Compound, Space group, Case, Theory, Remark, Result, measured
Co4GeB, Pnma, (001) surface, DFT-r2SCAN, -, r²SCAN ΔE_ads(H) -0.64 eV; r²SCAN ΔE_ads(Cl) -1.51 eV; r2SCAN adsorption energy of H relative to that of Cl 0.87 eV, -
Mg₄Cu₆BiSbO₁₂, P-31m, -, r2SCAN+rVV10, -, magnetic moment per atom 0.0 μ_B/atom, -
Lu₂BiScB₄O₁₂, P1, -, DFT-r2SCAN, -, volume 12 Å³/atom, -
Ni3Rh, Pm-3m, -, DFT-r2SCAN, -, modulus of rigidity 103 GPa; E-modulus 267 GPa, -
magnesium orthogermanate, Fd-3m, -, DFT-HSE06, -, calculated E_g^dir 5.25 eV; calculated band gap in the presence of spin-orbit coupling 5.24 eV; D_calc 4.39 g/cm3; signed distance to the hull of all other phases (positive above) -14 meV atom⁻¹, "density 4.389 g/cm³ (spinel, single crystal, 298 K); Mg2GeO4 (spinel, Fd-3m): optical gap 5.1 eV (film, spectroscopic ellipsometry)"
AuAl, P4/nmm, -, DFT-r2SCAN, with spin-orbit coupling, signed distance to the hull of all other phases (positive above) 36 meV atom⁻¹, -
TbCsTeCl₂, Pnma, -, HSEsol, 4f levels left out, calculated E_g^dir 2.64 eV, -
Cd6Si2As5I5, C2, Sb on Si's site, the study of a defect in HSE06 (with r2SCAN+rVV10's lattice and size correction), -, HSE06 antimony donor ionization energy 0.46 eV; HSE06 defect acceptor level above the VBM 1.68 eV; ionisation energy of the defect's deepest level with respect to the nearer band edge (HSE06) 0.46 eV, -
CdAg₂Si₂P₄, I-4, (100) surface, r2SCAN+rVV10, perhaps lowered by a distortion, specific surface energy 0.8 J m⁻², -
Ga₃Ni₈Fe, P4/mmm, -, DFT-r2SCAN, -, volume 11 Å³/atom, -
TaBa₂SbO₆, R3, (0001) surface, DFT-r2SCAN, -, specific surface energy 0.3 J m⁻², -
WMgYO₅, Pbam, -, DFT-r2SCAN, -, magnetic moment per atom 0.0 μ_B/atom, -